Simulation summary

AlU3O6(OH)6 in R-3 by r2SCAN+U → shear modulus 41.4 GPa, E 92 GPa
tetragonal Pt₃PdGd₂Ge₄ in P4̄m2 by r²SCAN → shear modulus 33 GPa, E 92 GPa